{"formula": "amorphous HfO2 with 6.7 OH/nm²", "case": "inhibitor layer of benzoic acid (bound by PhCOOH + OH* → C7H5O2* + H2O), 1.19 nm² cell", "xc": "optB88-vdW//r2SCAN+rVV10", "remark": "r2SCAN+rVV10 missed its lab check on layers' densities and losses; one patch of a glass that a learned potential made", "ΔE_rxn per added molecule, 0 → 0.8 nm⁻² [eV]": -0.71}
{"formula": "bare (10-10) face of ruthenium", "case": "inhibitor layer of butanethiol (bound by BuSH → C4H9S* + ½ H2), 0.92 nm² cell", "xc": "optB88-vdW//r2SCAN+rVV10", "remark": "r2SCAN+rVV10 missed its lab check on layers' densities and losses; its electronic state is in doubt", "ΔE_rxn per added molecule, 0 → 1.1 nm⁻² [eV]": -2.61}
{"formula": "bare (100) face of TiN", "case": "inhibitor layer of pinacolborane (bound by HBpin → HBpin*), 1.78 nm² cell", "xc": "RPBE//r2SCAN+rVV10", "remark": "r2SCAN+rVV10 missed its lab check on layers' densities and losses; its electronic state is in doubt", "ΔE_rxn per added molecule, 0 → 0.6 nm⁻² [eV]": 0.24}
{"formula": "distorted bare cubic TaN(100) surface", "case": "inhibitor layer of ethanol (bound by EtOH → C2H5O* + ½ H2), 1.54 nm² cell", "xc": "RPBE//r2SCAN+rVV10", "remark": "r2SCAN+rVV10 missed its lab check on layers' densities and losses; its electronic state is in doubt", "ΔE_rxn per added molecule, 0 → 0.6 nm⁻² [eV]": -1.01}